DFT results

Compound; System; Method; Remark; Isotropic hyperfine constant a of yttrium-89 [MHz]; A_dip(⁸⁹Y) (A∥ = A_iso + 2A_dip) [MHz]
bixbyite yttria; Zr_Y–F_O complex, charge +1, spin 1/2, on the Y site with 6 O at a mean 2.28 Å, about C1 symmetry, nucleus: Y with 6 O at 2.24 to 2.33 Å, 3.62 Å from the atom with the most spin; HSE06; "hardly checked against measurements for such a metal; the isotropic part lacks core polarization"; -2.10; -1.46